- Mg3SSe2 (010) surface (No. 9), thickness t = 6.2 Å: HSE06 mean distance to the nearest neighbour 2.426 Å, distance between the film's outermost nuclei 4.509 Å, shortest distance between two atoms 2.363 Å
- Y2Fe2CSn2 (C2/m), (010) surface, 8.1 Å film: PBEsol mean distance to the nearest neighbour 2.165 Å, distance between the film's outermost nuclei 6.674 Å, shortest distance between two atoms 1.736 Å
- AgCu3 (110) surface (No. 123), thickness t = 7.6 Å: r2SCAN mean distance to the nearest neighbour 2.490 Å, distance between the film's outermost nuclei 6.076 Å, shortest distance between two atoms 2.415 Å
- Hf2IrSi2 (100) surface (No. 127), thickness t = 9.3 Å: r2SCAN mean distance to the nearest neighbour 2.550 Å, distance between the film's outermost nuclei 8.293 Å, shortest distance between two atoms 2.381 Å